Calculated properties

In₂VO₈As (space group Amm2, No. 38) by r²SCAN+rVV10 => bulk modulus 86 GPa
Ga₉Ge₂SiBiAs₅ (space group Cm, No. 8) by r2SCAN => bulk modulus 62 GPa
Pd₂ScLu (space group Fm3̄m, No. 225) by r2SCAN => bulk modulus 115 GPa
Fe₄NiTe₄ (space group I4/m, No. 87) by r2SCAN => bulk modulus 57 GPa
LiTi9Ta4NS25 (space group P3) by r2SCAN => bulk modulus 33 GPa
Ra₅PS₃ (space group Cm, No. 8) by r²SCAN+rVV10 => bulk modulus 30 GPa
PaCa₂N₃ (space group C2/c, No. 15) by r2SCAN => bulk modulus 134 GPa
Al₅Ni₂Se₂ (space group R3̄m, No. 166) by r2SCAN => bulk modulus 41 GPa